* Rb4C5O10 in No. 10: HSE06 calculated direct band gap 4.60 eV
* ScNa3I2Br4 in No. 14: HSE06 calculated direct band gap 4.01 eV
* LiSbSiO5 in No. 15: r2SCAN calculated direct band gap 3.94 eV
* EuSiP2O8 in No. 81: r2SCAN calculated direct band gap 1.16 eV
* BiDyBa2O6 in No. 225: PBE (remark: 4f levels left out) calculated direct band gap 1.92 eV
* hexagonal BaH2: HSE06 calculated direct band gap 3.70 eV
* CuInP2Se6 in P31c: HSE06 calculated direct band gap 1.70 eV
* Pt2SeBr2 in No. 119: HSE06 calculated direct band gap 2.28 eV
* WCrGaO6 in No. 150: r2SCAN+U calculated direct band gap 2.58 eV
* MgLiP in No. 131: r2SCANh calculated direct band gap 2.28 eV, mass density 1.93 g/cm³
* AsF3 in No. 161: r2SCAN+D4 calculated direct band gap 6.12 eV
* ZnCu2Cl4 in No. 82: HSE06 calculated direct band gap 3.18 eV